Computed values

formula  symmetry  case  measured  method  result
minyulite (KAl2(PO4)2F·4H2O)  -  -  density 2.44 g/cm³ (orthorhombic)  r2SCAN+rVV10  mass density 2.53 g/cc; E_hull (compound itself excluded from the hull) -7 meV atom⁻¹; cohesive energy of the solid 4.77 eV atom⁻¹
ZnMoN2  P63mc  -  -  r2SCAN meta-GGA  mass density 7.50 g/cc; E_hull (compound itself excluded from the hull) 17 meV atom⁻¹
FeGeHf  P-62m  -  -  r2SCAN meta-GGA  mass density 10.93 g/cc; E_hull (compound itself excluded from the hull) 20 meV atom⁻¹; cohesive energy of the solid 5.54 eV atom⁻¹; electronic density of states at the Fermi level N(E_F) 0.43 per eV per atom
Gd2O5Zr  Cmcm  -  -  r2SCAN meta-GGA  mass density 6.23 g/cc; E_hull (compound itself excluded from the hull) 54 meV atom⁻¹; cohesive energy of the solid 7.20 eV atom⁻¹
Co4Fe3Si  I4/mmm  -  -  r2SCAN meta-GGA  mass density 7.97 g/cc; E_hull (compound itself excluded from the hull) 13 meV atom⁻¹; cohesive energy of the solid 5.00 eV atom⁻¹; electronic density of states at the Fermi level N(E_F) 0.23 per eV per atom
MoO6Sc2  P4_2/mnm  -  -  r2SCAN meta-GGA  mass density 4.45 g/cc; E_hull (compound itself excluded from the hull) 50 meV atom⁻¹; cohesive energy of the solid 6.47 eV atom⁻¹
MnNi3Ga  C2/c  -  -  r2SCAN meta-GGA  mass density 8.61 g/cc; E_hull (compound itself excluded from the hull) 51 meV atom⁻¹; cohesive energy of the solid 4.28 eV atom⁻¹; electronic density of states at the Fermi level N(E_F) 0.53 per eV per atom
Bi2MgSnO6  R3  -  -  r2SCAN meta-GGA  mass density 8.17 g/cc; E_hull (compound itself excluded from the hull) 31 meV atom⁻¹; cohesive energy of the solid 4.44 eV atom⁻¹
As2Mn2NbNi  Pmc2_1  -  -  r2SCAN meta-GGA  mass density 7.84 g/cc; E_hull (compound itself excluded from the hull) 89 meV atom⁻¹; cohesive energy of the solid 4.31 eV atom⁻¹; electronic density of states at the Fermi level N(E_F) 0.52 per eV per atom
AlF5Fe  Immm  -  -  r2SCAN+U  mass density 3.57 g/cc; E_hull (compound itself excluded from the hull) 16 meV atom⁻¹
AsIn4P3  I-42m  -  -  r2SCAN meta-GGA  mass density 4.93 g/cc; E_hull (compound itself excluded from the hull) 3 meV atom⁻¹; cohesive energy of the solid 3.21 eV atom⁻¹
HfZn3  Pm-3m  nonmagnetic calculation  -  r2SCAN meta-GGA  mass density 9.74 g/cc; cohesive energy of the solid 2.91 eV atom⁻¹; electronic density of states at the Fermi level N(E_F) 0.57 per eV per atom
CaO5V2  Pmmn  -  -  r2SCAN meta-GGA  mass density 3.70 g/cc; E_hull (compound itself excluded from the hull) -13 meV atom⁻¹; cohesive energy of the solid 6.12 eV atom⁻¹
B2CoFe  Pmc2_1  -  -  r2SCAN meta-GGA  mass density 7.27 g/cc; E_hull (compound itself excluded from the hull) 41 meV atom⁻¹; cohesive energy of the solid 5.66 eV atom⁻¹; electronic density of states at the Fermi level N(E_F) 0.32 per eV per atom
AsTeTi  Immm  -  -  r2SCAN+rVV10  mass density 6.92 g/cc; E_hull (compound itself excluded from the hull) -14 meV atom⁻¹; cohesive energy of the solid 4.29 eV atom⁻¹; electronic density of states at the Fermi level N(E_F) 0.11 per eV per atom
As2BaPb2  R-3m  -  -  rev-vdW-DF2  mass density 7.26 g/cc; E_hull (compound itself excluded from the hull) -68 meV atom⁻¹; electronic density of states at the Fermi level N(E_F) 0.01 per eV per atom